First-principles data

crystal; space group; system; theory; calculated band gap [eV]
trigonal Al2GaP3; P3m1, no. 156; at 0.5 GPa; HSE06; 2.25
monoclinic Al2NaS3I; Cm, no. 8; -2.25% biaxial (001) strain at constant perpendicular cell length; r2SCAN; 2.96
trigonal Al3B3P4As2; P3m1, no. 156; -; r2SCAN; 0.62
B5N3PAs; Imm2; -; PBE0; 2.06
trigonal Y2CN2O2; P-3m1, no. 164; biaxial ε∥ = -3%, (0001) plane; HSE06; 5.36
trigonal MoHf2SiC4; P3m1, no. 156; +1.5% axial strain in the [1-100] direction; HSE06; 0.00
hexagonal SnAu4Sc; P6/mmm, no. 191; fixed YAu4Sn cell; r2SCAN; 0.00
rhombohedral Hf3N; R-3c, no. 167; -; HSE06; 0.00
tetragonal Al3Rh; P4/nmm, no. 129; -; HSE06; 0.00
tetragonal Pd2PtTi; P4/mmm, no. 123; -; HSE12; 0.00
triclinic PoSe2; P-1, no. 2; -; r²SCANh; 1.14
orthorhombic Al9WTi2; Fmmm, no. 69; -; HSE06; 0.00